Within GGA-PBEsol, AlCuAg (space group Imm2, #44) is found to have a softest optical mode frequency at q = 0 (negative if unstable) of 142.5 1/cm.